Calculated properties

Formula  Case  Theory  Remark  Saddle-point energy relative to the initial site, ZPE not included [eV]
inward F transport at the C54-TiSi2(131) surface terminated by both Si and Ti  axes a < b < c, the most weakly bound atom of an adsorbed layer of 5.4 F atoms/nm² (4 per cell), with the others left on the surface, from its most stable site up to 2.15 Å deep to that 2.15 to 4.3 Å deep  rev-vdW-DF2  not checked against measurements; the saddle leads to a state with a displaced host atom; not the effective barrier, as the route passes a lower minimum that would trap the atom  1.88
outward fluorine transport at the (111)-oriented palladium surface  least tightly bound of 6 adsorbed F per cell (10.1 per nm²), returning to its most stable surface site from its most stable site up to 2.15 Å below, with the others kept on the surface  BEEF-vdW on rescaled rev-vdW-DF2 geometries  not checked against measurements; a host atom moved far off its site; metastable, as a structure with a displaced host atom lies lower; the saddle leads to a state with a displaced host atom; not the effective barrier, as the route passes a lower minimum that would trap the atom  0.02
H in-diffusion at the N-terminated ε-TaN(10-11) surface  1.2 H/nm², most stable site at depth ≤ 2.15 Å → most stable site at 2.15–4.3 Å depth  r2SCAN+rVV10 on rescaled rev-vdW-DF2 geometries  not checked against measurements; the saddle leads to a state with a displaced host atom; not the effective barrier, as the route passes a lower minimum that would trap the atom  1.41